First-principles data

non-crystalline Sn0.5Si0.3Ge0.2O2 / r2SCAN (remark: a learned potential made the glass) / static dielectric constant: 9.49
non-crystalline Se0.85Ge0.15 / r2SCAN with HSE06's shift (remark: a learned potential made the glass) / refractive index at 1550 nm: 2.572